Calculated properties

According to ωB97M-V//ωB97X-D3(BJ), the gas-phase protolysis Ti(N(CH3)2)3Cp + HCOOH → Ti(N(CH3)2)2(HCOO)Cp + HN(CH3)2 (remark: this method missed its lab check on activation energies; a lower saddle may exist) has a relative enthalpy ΔH of the singlet TS in step 1 of 2 at 298 K (separated reactants as zero) of -53.3 kJ/mol.

At the ωB97M-V//ωB97X-D3(BJ) level, the gas-phase silylation Rh(hfac)(CO)2 + SiH2Cl2 → Rh(SiHCl2)(CO)2 + Hhfac (Hhfac: hexafluoroacetylacetone (enol), hfac: hexafluoroacetylacetonate) (remark: not checked against measurements) shows a relative enthalpy ΔH of the singlet TS in step 1 of 2 at 298 K (separated reactants as zero) of 46.8 kJ/mol.

According to r2SCAN-D4//ωB97X-D3(BJ), the gas-phase formation of PtF5I and HF from PtF6 and HI by protonolysis (remark: the same calculation in ωB97M-V missed its lab check on activation energies; one step's saddle wasn't found in DFT; strong spin-orbit coupling is left out) has an enthalpy of the transition state at 298 K relative to the separated reactants for step 2 of 2 on the triplet pathway of -73.1 kJ/mol.

According to PW6B95-D3(BJ)//ωB97X-D3(BJ), the gas-phase addition Ta((CH3)3CN)(N(CH3)2)3 + BCl3 → Ta(BCl2NC(CH3)3)(N(CH3)2)3Cl (remark: not checked against measurements; a lower saddle may exist) has a relative enthalpy ΔH of the singlet TS in step 1 of 2 at 298 K (separated reactants as zero) of -9.3 kJ/mol.